DFT results

| formula | system | theory | remark | core-level S 2p3/2 binding energy (from the vacuum level of the adsorbate-free surface, calibrated to one measured line) [eV] | core-level S 2p3/2 binding-energy shift (relative to the substrate's own line) [eV] |
|---|---|---|---|---|---|
| zinc-blende ZnS(110) with as many H2S as top-layer Zn, one in three dissociated to SH and H | surface S atom (bonded to 3 Zn, and to Zn of the adsorbate; 2.0 Å below the adsorbate-free surface's top heavy atom) beside the adsorbed product of the step S-H* + ZnEt2 → S-ZnEt* + C2H6, θ = 0.82 nm⁻² | PBEsol ΔSCF on r2SCAN+rVV10 geometries | its lab check passed, but had no case like this; the surface is metastable, as it has a lower form; the product may have lower forms | 166.47 | 0.00 |